Simulation summary

Within hybrid DFT (HSE06), Ag on Mo's site in 2H-MoS2 (space group P63/mmc) (remark: this charge state isn't settled) is found to have a closest silver–sulfur distance, charge state -5 of 2.52 Å and an Ag off-site displacement, q = -5 of 0.24 Å.